- Cu10SnGe (space group C2/m): r2SCAN lowest optical phonon at the zone centre (negative if imaginary) 62.92 cm⁻¹